Calculated properties

1. ZnNiZr4 (I422), (310)-oriented surface, no spin: r²SCAN surface energy σ 1.77 J/m²
2. dittmarite-type KMnPO4·H2O, (010)-oriented surface: r2SCAN+U surface energy σ 0.45 J/m²